Task: estimate the AM05 result for Ta3NbMn2Ru6 (I4mm) (remark: doubtful: it includes the strain energy of another functional's geometry).
Answer: enthalpy of mixing ΔH_mix from the P4/mmm end members Ta2MnRu3 and Nb2MnRu3 -0.045 meV/atom